Computed values

Calculations on trigonal Mg3Se4 in No. 164 with r2SCAN+rVV10 yield a theoretical Eg (direct) of 1.27 eV. With r2SCAN meta-GGA, we obtain for orthorhombic CuAsSe in No. 62 a shear elastic modulus of 27 GPa and a tensile modulus of 72 GPa. Calculations on Sn2OIF in Ccc2 with r2SCAN meta-GGA yield a formation enthalpy of -1.39 eV/atom. Calculations on tetragonal Li3La2BiTe2O12 in No. 98 with r2SCAN meta-GGA yield a ρ of 6.19 g/cm³, a decomposition energy ΔEd (compound minus competing phases) of 0 meV/atom and a cohesive energy (E_coh) of 4.87 eV/atom. With r2SCAN meta-GGA, we obtain for Mn2Ni8Ga3Al2Si in P4mm a maximum magnetic moment on an individual atom of 3.69 μ_B, a μ0M of 0.54 T, an abs(P(EF)) of 18 % and a lowest energy among non-FM spin configurations, referenced to FM of 7 meV per magnetic atom. With derived from the Bethe-Salpeter equation (on r2SCAN's bands) and from G0W0 with the Bethe-Salpeter equation (from r2SCAN), we obtain for monoclinic C16H20B2N2 in No. 14 a S₁ − 2T₁ energy difference of -0.12 eV and an E(T₁) of 1.49 eV. Calculations on tetragonal BeCdSi2P4 in No. 82 with r2SCAN's bands fitted to HSE06's (with spin-orbit coupling) yield an E_CBM − E_VBM of the bands used (HSE06+SOC) of 2.01 eV. Calculations on orthorhombic TaO(AsO4) in No. 36 with r2SCAN meta-GGA yield an ε∞ of 3.52, a lowest Γ-point optical vibrational wavenumber of 79 1/cm, a wavenumber of the highest vibrational mode at the Brillouin zone center with TO–LO splitting of 1061 1/cm and an average polar-mode frequency ⟨ω⟩ of 208 1/cm. With r2SCAN meta-GGA, we obtain for Be4Zn3B12 in Pm-3n a ρ of 3.37 g/cm³, a decomposition energy ΔEd (compound minus competing phases) of 376 meV/atom, a cohesive energy (E_coh) of 4.65 eV/atom and a D(EF) of 0.19 per eV per atom. With Boltzmann equation in r2SCAN, with S's mass set to 20, we obtain for PtS in P42/mmc (temperature: 300, mass of: S, mass: 20.0) a directionally averaged κL at room temperature from the r2SCAN phonon BTE with one element's mass altered of 71.29 W/(m K), a maximum directional κL at room temperature from the r2SCAN phonon Boltzmann transport equation with one element's mass modified of 72.41 W/(m K), a lattice thermal conductivity along the least conductive direction at room temperature (BTE, r2SCAN, one element's atomic mass modified) of 69.05 W/(m K), a lattice thermal conductivity anisotropy κ_max/κ_min at room temperature with one element's mass changed (BTE, r2SCAN) of 1.05, an orientationally averaged lattice thermal conductivity κl at room temperature with monoisotopic elements and mass substitution on one species (Peierls–Boltzmann equation, r2SCAN) of 74.06 W/(m K) and an average frequency-normalised phonon broadening at room temperature from Boltzmann transport in r2SCAN with a modified mass for one element of 0.36 %. Calculations on tetragonal MgMnS2 in No. 115 with HSE06 hybrid DFT yield a theoretical Eg (direct) of 4.07 eV. With r2SCAN+rVV10, we obtain for rhombohedral LiMg4Pd4GeSb3 in No. 160 a ρ0λ of 17.1 10⁻¹⁶ Ω m², a ρλ figure of merit along the optimum axis of 16.9 10⁻¹⁶ Ω m², a resistivity × electron MFP, worst axis of 17.2 10⁻¹⁶ Ω m² and a spin polarization P of the electric current (P < 0 for minority spin) of 0.00 %. Calculations on orthorhombic Bi2Th2O6Se in No. 58 with Meep, on r2SCAN with the gap of HSE06 yield a wire-grid PER at 248 nm of 45.3 dB and a 248 nm transmittance as a wire-grid polarizer of 42 %. With r2SCAN meta-GGA, we obtain for Rh12Ag3In14 in P-3m1 a magnetization M of 0.00 Bohr magnetons per atom. With AMSET (r2SCAN's bands fitted to HSE06's, with spin-orbit coupling), we obtain for hexagonal TlAlO3 in No. 194 (temperature: 300, bands: hse06, carriers: electrons, doping: 19) a μn at room temperature from AMSET of 305 cm² V⁻¹ s⁻¹, an AMSET-calculated n-type mobility at room temperature along the axis with the second-highest mobility of 302 cm² V⁻¹ s⁻¹, a polar optical phonon (POP) fraction of intrinsic electron scattering at room temperature of 98 %, an electron POP scattering rate at room temperature (undoped crystal) of 20.9 per ps, a μe (n = 10¹⁹ cm⁻³, 300 K, AMSET) of 180 cm² V⁻¹ s⁻¹ and an n-type electrical conductivity from AMSET at a carrier density of 10¹⁹ cm⁻³ and T = 300 K of 288 S/cm. Calculations on monoclinic nickel metavanadate (NiV2O6) in No. 14 with derived from displacements and Berry phases for the dielectric response (r2SCAN) yield a lowest IR-active phonon frequency of 131 1/cm. With G0W0 from r2SCAN, we obtain for triclinic In2Sb(PF6)2Cl3 in No. 1 (gap: G0W0) a theoretical G0W0 direct quasiparticle gap of 6.87 eV. Calculations on monoclinic LiDy2TaO6 in No. 14 with r2SCAN+rVV10 yield a formation enthalpy of -3.50 eV/atom. With HSE06 hybrid DFT, we obtain for rhombohedral ZnTiMoO6 in No. 146 an ε∞ of 4.51, a lowest Γ-point optical vibrational wavenumber of 148 1/cm and a wavenumber of the highest vibrational mode at the Brillouin zone center with TO–LO splitting of 908 1/cm. Calculations on rhombohedral TlLaSe2 in No. 166 (temperature: 600, bands: hse06, carriers: holes, doping: 19) with strained cells' levels (r2SCAN, without spin-orbit coupling) yield a valence-band deformation potential of 2.1 eV. Calculations on TlPb6BiNiSi6O21 in R32 with r2SCAN meta-GGA yield a formation enthalpy of -2.14 eV/atom. With r2SCAN meta-GGA, we obtain for tetragonal LiCrN2(111) surface in No. 122 a γ_surf of 1.35 J m-2. Calculations on rhombohedral NaSbTe2 in No. 166 with r2SCAN+rVV10 yield a volume per atom of 31.1 Å³/atom. With DFT (PBEsol), we obtain for tetragonal Re2IrAl2 in No. 139 a ρ of 14.92 g/cm³, a decomposition energy ΔEd (compound minus competing phases) of -2 meV/atom and a D(EF) of 0.37 per eV per atom. With HSE06 hybrid DFT, we obtain for monoclinic ZrNbO3N in No. 4 a formation enthalpy of -2.66 eV/atom. Calculations on orthorhombic La3AlTe6 in No. 36 (temperature: 900, carriers: holes, doping: 19) with r2SCAN meta-GGA yield a P-wave modulus (AMSET input) of 61 GPa. With AMSET without the carriers' screening of phonons (r2SCAN's bands fitted to HSE06's, with spin-orbit coupling), we obtain for orthorhombic HgBe2Te3 in No. 43 (temperature: 900, bands: hse06, carriers: holes, doping: 19) a μh (AMSET, 900 K) of 20 cm² V⁻¹ s⁻¹, an AMSET hole mobility along the second-best axis at 900 K of 19 cm² V⁻¹ s⁻¹, a relative contribution of polar optical phonons to hole scattering in the pure crystal at 900 K of 96 %, a polar optical phonon scattering rate of holes in the pure crystal at 900 K of 156.2 per ps, a hole mobility at p = 10¹⁹ cm⁻³ and 900 K (AMSET) of 18 cm² V⁻¹ s⁻¹ and an AMSET electrical conductivity at 900 K for a hole concentration of 10¹⁹ cm⁻³ of 29 S/cm. Calculations on rhombohedral MgTiB2O6 in No. 148 (temperature: 300) with Boltzmann equation in PET-MAD, on a structure that the potential relaxed and DFT didn't yield a relative coherence contribution to the lattice thermal conductivity at room temperature (BTE, machine-learned potential) of 3.89 %, a four-phonon scattering rate normalized to the total rate for heat-carrying phonons at room temperature (BTE with MLP force constants) of 5.6 %, a phonon mean-free-path at a normalised accumulated thermal conductivity of 0.5 at room temperature (Peierls–Boltzmann equation, ML interatomic potential) of 20.0 nm, an a-axis lattice thermal conductivity at room temperature (BTE, machine-learned potential) of 12.21 W/(m K), a lattice thermal conductivity κb at room temperature from BTE calculations with an ML potential of 12.21 W/(m K) and a lattice thermal conductivity along the c axis at room temperature (BTE, MLIP) of 8.42 W/(m K). With r2SCAN meta-GGA, we obtain for spinel Sn2GeN4 a shear elastic modulus of 136 GPa and a tensile modulus of 334 GPa. Calculations on SmMoO3 in Cmcm with r2SCAN+U yield a formation enthalpy of -2.91 eV/atom. With r2SCAN meta-GGA, we obtain for Sr2Zr7O16 in P-1 an ε∞ of 4.58, a lowest Γ-point optical vibrational wavenumber of 70 1/cm, a wavenumber of the highest vibrational mode at the Brillouin zone center with TO–LO splitting of 745 1/cm and an average polar-mode frequency ⟨ω⟩ of 112 1/cm. With HSE06 hybrid DFT, we obtain for orthorhombic aluminium vanadate (AlVO4) in No. 63 a theoretical band gap of 4.75 eV.